Calculated properties

HSE12 gives a two-dimensional crystal of At$_2$Pb (parallel-stacked bilayer with At directly above non-interfacial At) a CBM depth below vacuum of 3.72 eV. HISS gives a two-dimensional crystal of GeP (180°-twisted bilayer, P-on-Ge stacking) a CBM depth below vacuum of 4.34 eV. LDA gives a sheet of HfSSe (two layers, turned 180°, Se over Hf) a CBM depth below vacuum of 5.34 eV. PBEsol+D3(BJ) predicts that a two-dimensional crystal of GaSe (bilayer, one layer rotated by 180°, Se over deeper-lying Se) has a CBM depth below vacuum of 3.87 eV. r2SCAN+rVV10+SOC predicts that a two-dimensional crystal of ClCrS (remark: doubtful) has a CBM depth below vacuum of 4.90 eV. r2SCAN+rVV10 gives a sheet of In2SeS (remark: doubtful) a CBM depth below vacuum of 4.24 eV. r2SCAN+rVV10 predicts that a two-dimensional crystal of HNbS$_2$ has a CBM depth below vacuum of 4.27 eV. rev-vdW-DF2 gives a two-dimensional crystal of STeW (remark: doubtful) a CBM depth below vacuum of 3.26 eV. HSE06+D3 predicts that a two-dimensional crystal of BSe has a CBM depth below vacuum of 2.65 eV. vdW-DF-C09 predicts that a two-dimensional crystal of BrLuO has a CBM depth below vacuum of 3.44 eV. HSE12 predicts that a two-dimensional crystal of Bi$_2$Po$_2$S (two monolayers in the same orientation, polonium above sulfur) has a CBM depth below vacuum of 4.28 eV. rVV10 gives a two-dimensional crystal of PbSeTeZn (180°-twisted bilayer, Se-on-Zn stacking) (remark: doubtful) a CBM depth below vacuum of 4.58 eV. r2SCAN+D3(BJ) predicts that a two-dimensional crystal of AsGaSiTe (180°-twisted bilayer, Te-on-As stacking) (remark: doubtful) has a CBM depth below vacuum of 4.59 eV. HSE06+D3 predicts that a sheet of Mg2Ga2S5 (two layers, parallel, S over Ga) has a CBM depth below vacuum of 3.61 eV. HSE06 gives a two-dimensional crystal of Ga$_2$Mn$_2$Se$_5$ (2L, parallel orientation, Se eclipsing Se) (remark: doubtful) a CBM depth below vacuum of 4.01 eV. N12-SX gives a two-dimensional crystal of Sc$_2$Se$_3$ (bilayer, one layer rotated by 180°, Se over deeper-lying Se) a CBM depth below vacuum of 4.51 eV. rVV10 predicts that a two-dimensional crystal of S$_2$Si (bilayer, one layer rotated by 180°, S over deeper-lying S) has a CBM depth below vacuum of 5.33 eV. LDA gives a two-dimensional crystal of S$_2$Sb$_2$Te a CBM depth below vacuum of 5.06 eV. HSE06 gives a two-dimensional crystal of Bi$_2$Pb$_2$S$_5$ a CBM depth below vacuum of 5.15 eV. rev-vdW-DF2 gives a two-dimensional crystal of ordered GeSe$_{0.5}$Te$_{0.5}$ (remark: doubtful) a CBM depth below vacuum of 3.62 eV. HISS predicts that a two-dimensional crystal of PbSe$_2$Sn (remark: doubtful) has a CBM depth below vacuum of 5.16 eV. r²SCAN gives a two-dimensional crystal of HSe$_2$V (two monolayers in the same orientation, selenium above vanadium) a CBM depth below vacuum of 4.40 eV. r2SCAN+D3(BJ) gives a two-dimensional crystal of Br$_2$Cd (bilayer, 180° twist, Br on top of Br) a CBM depth below vacuum of 3.81 eV. r2SCAN+D3(BJ) predicts that a two-dimensional crystal of MgO$_6$Si$_2$Sn (remark: doubtful) has a CBM depth below vacuum of 0.58 eV.